Computed values

Calculations on the band of the Si-H stretch of SiH bonded to three Si (2 modes per cell) at the reacting site after the step SiH3CH3(g) → SiH2CH3* + H* (at two bonded surface atoms (bare Si and bare Si)) on otherwise H-terminated Si(110) (computational cell 1.3 nm² in area) with r²SCAN+rVV10 (remark: the product may have lower forms) yield an average bond length for the stretching mode of 1.496 angstrom and a longitudinal interatomic force constant (Cartesian IFC) of the bond of 15.7 eV/Å².
With rev-vdW-DF2, we obtain for the band of the Si-O stretch of OH bonded to Mo and Si (mixed with the motion of the slab's own bonds; one mode per cell) at the reacting site before the step O-H* + O-MoCl4* → (O)2MoCl3* + HCl (earlier: MoCl5 binds at O-H and loses Cl as HCl) on amorphous SiO2 slab bearing 4.1 OH per square nanometer of surface (computational cell 1.5 nm² in area) (remark: one small patch, and a learned potential made the glass) an average bond length for the stretching mode of 1.678 angstrom.